{"compound": "Mo2W2Se7S", "space_group": "Cm", "system": "-0.5% uniaxial strain along [001]", "method": "r2SCAN+D3(BJ)", "remark": "without LO-TO splitting", "highest zone-center phonon frequency [cm⁻¹]": 414}